At the PBEsol level, P(C) (next to 2 Mo, 3 Ta and 1 W) in MoWTa2C4 (C2) (1 out of 12) shows a substitution energy E_sub of -0.1 eV.
At the revPBE level, a (11-20)-oriented surface of AlInPSb (R3m) (film 4.3 angstroms in thickness) shows a CBM depth below vacuum of 3.6 eV.
As measured, TiN (Fm-3m) has a work function of 3.75 eV. According to PW91, a (110)-oriented surface of rock-salt titanium nitride (Fm-3m) (film 8.9 angstroms in thickness) has a work function of 2.8 eV.
According to r2SCAN, a (110)-oriented surface of PtRuNb2 (P4/mmm) (film 4.0 angstroms in thickness) has a work function of 4.4 eV.